First-principles data

AlN by PBE → unit-cell parameter a 3.132 angstrom, c-axis length 5.024 angstrom, ρ 3.189 g cm⁻³, mean nearest-neighbour (NN) spacing 1.904 angstrom, minimum nearest-neighbour distance 1.904 angstrom; vs experiment: a = 3.11, c = 4.979 Å (hexagonal), density 3.25 g/cm³ (wurtzite, 300 K)